{"formula": "CsCl-type RhAl(110) / about 10 Å of melt-quenched TaN / CsCl-type RhAl(110) junction", "case": "small samples, N = 3, lowest-energy one taken, film stack named from the bottom layer upward, close-packed directions parallel", "xc": "r²SCAN", "remark": "a learned potential made the glass", "net Bader charge per unit area of the lower RhAl [e/nm²]": 0.9, "areal Bader charge density of the TaN [e/nm²]": 1.7, "net Bader charge per area σ_Bader of the upper RhAl [e/nm²]": -2.6}
{"formula": "CsCl-type RhAl(110) / CsCl-type IrAl(110) junction", "case": "bottom → top, ε_max = 0.3%, close-packed rows ∥", "xc": "r²SCAN", "remark": "an idealized interface", "net Bader charge per unit area of the lower RhAl [e/nm²]": 1.4, "net Bader charge per area σ_Bader of the upper IrAl [e/nm²]": -1.4}